Simulation summary

| formula | method | remark | adatom–Ru bond length (shortest) at the lowest-barrier diffusion transition state [Å] | height above the topmost atom of the clean surface at the saddle point of the lowest-barrier hop [Å] | q_Bader(TS), lowest-barrier hop [e] | unsigned Hirshfeld spin moment of the adatom in the transition state for the easiest hop [Bohr magnetons] |
|---|---|---|---|---|---|---|
| one Ru adatom on Ru(0001) with substitutional Cu at x = 0.25 in the first atomic layer | r²SCAN+rVV10 | the slab's magnetism may be an artefact; the added element's arrangement is assumed | 2.31 | 1.70 | 0.03 | 2.17 |